First-principles data

[vdW-DF] orthorhombic calcium metagermanate perovskite, (0 0 1) face, film 7.9 angstroms in thickness: ionization potential (IP) = 6.10 eV
[BLYP] 3R-copper aluminum oxide, Ir_Al, 1 of 7 replaced (remark: doubtful: it includes the strain energy of another functional's geometry): substitution energy = 6.93 eV
[HSE06] tetragonal Ru4MnV5 (P4/mmm), (1 0 1) face, film 11.5 angstroms in thickness: electronic density of states near the Fermi level (within about 0.2 eV) = 0.453 states/eV per atom
[r2SCAN] orthorhombic In2AgAu2 (Pmmn), V_In[0] (10-fold site), periodic cell with 30 atoms: avg. 1NN radial relaxation around the defect (+ outward, − inward) = -0.037 Å, maximum host-atom displacement = 0.245 Å